First-principles data

Crystal	System	Functional	Remark	Result
hydroxylated α-Al2O3(0001), with 15.3 bridging OH per nm²	reaction O-H* + O-SiH2(NHtBu)* → (O)2SiH2* + tBuNH2 (later ligand exchange; following O-H* + SiH2(NHtBu)2 → O-SiH2(NHtBu)* + tBuNH2; the grafted Si is bonded to one O of the surface), 1.37 nm² cell	ωB97M-V//r2SCAN+rVV10	not checked against measurements; the by-product is still bonded	reaction energy (to the adsorbed products, before desorption) 0.62 eV
AlH2(N(CH3)3)* → AlH(N(CH3)3)* + H* on Al/Ni-terminated NiAl(110)	-	rev-vdW-DF2	this method puts whole depositions too far uphill	reaction energy (each species adsorbed separately) -0.03 eV
reaction Ru(acac)3* + H* → Ru(acac)2* + Hacac* on Ru/Si-terminated CsCl-type RuSi(110)	Hacac: acetylacetone (enol), acac: acetylacetonate	RPBE//rev-vdW-DF2	this method puts whole depositions too far uphill	reaction energy (each species adsorbed separately) -0.92 eV
reaction cyclo[CH2CH2CH2CHCH]* → cyclo[CH2CH2CHCHCH]* + H* on Si-terminated TiSi(210) (axes b < c < a)	-	optB88-vdW//rev-vdW-DF2	not checked against measurements	reaction energy (each species adsorbed separately) 0.50 eV
decomposition of surface-bound SiF2CH3 to surface-bound CH3 and SiF2 on silicon-terminated NbSi2(10-12)	-	rev-vdW-DF2	not checked against measurements	reaction energy (each species adsorbed separately) -0.03 eV
CH3C_ads → CH3_ads + C_ads on TiSi2(131) (C54 structure, Si/Ti termination, a < b < c)	-	optB88-vdW//rev-vdW-DF2	not checked against measurements; the surface itself rearranges	reaction energy (each species adsorbed separately) 0.46 eV
AlN(0001) with a mixed 3:1 NH2:NH3 termination, one group on every top Al atom	reaction Mo(CO)6 → Mo(CO)5* + CO, 1.00 nm² of surface per supercell	ωB97M-V//r2SCAN+rVV10	not checked against measurements; the polar slab has an unscreened field	reaction energy (from the separated reactants to the adsorbed products) -0.06 eV; reaction energy (from the separated reactants to the separated products) 0.14 eV; desorption energy of the gaseous product 0.20 eV
bare copper(111)	reaction [C6H6N]* + Hf(MeCp)2Me(OMe) → Me* + [C6H6N]Hf(MeCp)2(OMe) (Hf(MeCp)2Me(OMe) = methoxo(methyl)bis(methylcyclopentadienyl)hafnium) at a full inhibitor layer of aniline (bound by aniline → C6H6N* + ½ H2; 5.4 per nm²), less one molecule per cell,, 1.48 nm² of surface per supercell	rev-vdW-DF2//r2SCAN+rVV10	not checked against measurements; a surface atom is drawn up, over an unknown barrier	reaction energy (from the separated reactants to the adsorbed products) 0.79 eV
CH3C(CH3)CH3* → CH3C(CH2)CH3* + H* on the Si-terminated tetragonal WSi2(112) surface	-	rev-vdW-DF2	not checked against measurements	reaction energy (each species adsorbed separately) 0.25 eV
reaction EtCpH* → (EtCp)* + H* on Si-terminated CoSi2(111)	EtCpH: 1-ethylcyclopentadiene	RPBE//rev-vdW-DF2	not checked against measurements	reaction energy (each species adsorbed separately) -0.13 eV
TiN(111) + 1 ML O (next-layer N sites) + 1/3 ML H (on O)	reaction O-H* + hexyne → O-(hexyne·H)* (hexyne = 3-hexyne), 0.93 nm² of surface per supercell	r2SCAN+rVV10	not checked against measurements	reaction energy (from the separated reactants to the adsorbed products) -1.40 eV
a-SiOC (9 at.% C, H-free, Si42C10O64 supercell)	reaction Si-C + NH3 → Si-NH2 + H-C of one molecule with one Si-C bond, lowest among the bonds of this kind examined	rev-vdW-DF2 on r2SCAN+rVV10 geometries	the same calculation in r2SCAN+rVV10 missed its lab check on reaction energies; the glass is a bond-switching model	reaction energy (from the free gas and the empty glass, negative if favourable) -1.63 eV